At the r2SCAN meta-GGA level, ZrO2 (P4_2/nmc, tetragonal) (tetragonal structure, in tension along [001], other stresses relaxed) (remark: past the first instability in r2SCAN) shows a Zr-O bond length (most elongated bond of this type) under a tensile strain of 5% of 2.496 angstrom, a Zr-O bond length (most elongated bond of this type) under a tensile strain of 7.5% of 2.548 angstrom, a Zr-O bond length (most elongated bond of this type) under a tensile strain of 10% of 2.600 angstrom, a Zr-O bond length (most elongated bond of this type) under a tensile strain of 12.5% of 2.652 angstrom, a Zr-O bond length (most elongated bond of this type) under a tensile strain of 15% of 2.706 angstrom and a Zr-O bond length (most elongated bond of this type) under a tensile strain of 17.5% of 2.759 angstrom.